Calculated properties

Calculations on gaseous SiFCl2⁻ (singlet, anion of: dichlorofluorosilyl radical) with ωB97X-D3(BJ) yield a zero-point vibrational energy of 0.135 eV.
Calculations on the gas-phase dissociation ZnCl(acac) → Zn(acac) + Cl (acac: acetylacetonato) with PBE0-D3(BJ)//ωB97X-D3(BJ) (remark: not checked against measurements) yield a ΔE$_{diss}$(0 K) of 4.54 eV.
Calculations on an In atom (bonded to 5 O at 2.08 to 2.31 Å) in amorphous In-Ga-Zn oxide (In:Ga:Zn = 1:1:2) (defect-free, quenched sample 4) with LAK on r2SCAN geometries (remark: such values missed their lab check, which had only other elements; a learned potential made the glass) yield a QCC C_Q for In-115 of 177 MHz.
With ωB97M-V//ωB97X-D3(BJ), we obtain for gaseous In(OMe)2 (name: dimethoxoindium) a weight of In-centered 5s orbitals in the relaxed anion's excess-electron orbital of 44 %, a weight of O-centered 2p orbitals in the relaxed anion's excess-electron orbital of 26 %, a weight of In-centered 5p orbitals in the relaxed anion's excess-electron orbital of 20 % and an rms radius of the added electron's orbital at the anion equilibrium geometry of 2.1 Å.
With PBEsol on HSE06 geometries, we obtain for the (P$_{\mathrm{Si}}$–C$_{\mathrm{i}}$) defect complex in 4H-SiC (4H polytype, charge +1, spin 1, on the hexagonal site of Si, about Cs symmetry, nucleus: Si with 4 C at 1.79 to 1.88 Å, 1.79 Å from the atom with the most spin, mean of 2 alike) (remark: the isotropic part lacks core polarization) an A$_{iso}$(²⁹Si) of -33.6 MHz and a ²⁹Si dipolar hyperfine coupling T (A∥ = a$_{iso}$ + 2T) of -4.39 MHz.
Calculations on an O vacancy with 2 of its neighboring O swapped for 2 N, near the a-HfO$_2$/a-In$_2$O$_3$ interface (0.0 Å into the a-HfO$_2$ from interface 1) with TASK (remark: one site in one model; the defect moves or rebonds away from this site; includes a wider rearrangement of the stack; an unsure charge correction; the same calculation in HSE06 missed its lab check) yield a defect level (+4/+3) above E$_V$ of a-In$_2$O$_3$ of 0.89 eV.
Calculations on an O atom (bonded to 4 Hf at 2.09 to 2.55 Å and 1 Ti at 2.42 Å; 2.4 Å into the amorphous HfO2 from the electrode's outer plane) in a stack of HfO$_2$ (amorphous) contacted on both sides by Ti$_3$AlC(001) with r2SCAN (remark: one small model of the interface; the stack's own moments are left out) yield a net atomic charge of O from Bader analysis of the ground state of -1.44 e and an electron gain Δn at the core-hole site (bands within ~1 eV of E$_F$) of 0.01.
Calculations on the reaction O-H* + Hf(NMe2)4 → O-Hf(NMe2)3* + HNMe2 (Hf(NMe2)4 = tetrakis(dimethylamido)hafnium) at a full inhibitor layer of ethanol (bound by EtOH + OH* → C2H5O* + H2O; 5.4 per nm²) on amorphous Al2O3 with 7.2 OH per nm² (1.11 nm² cell) with HSE06-D3(BJ)//r2SCAN+rVV10 (remark: not checked against measurements; a surface atom is drawn up, over an unknown barrier; from a constrained structure, not a true saddle; one patch of a glass that a learned potential made; the slab has a lower form; the top may be a constrained point on the way into the layer) yield an apparent activation energy relative to the separated reactants of 0.70 eV.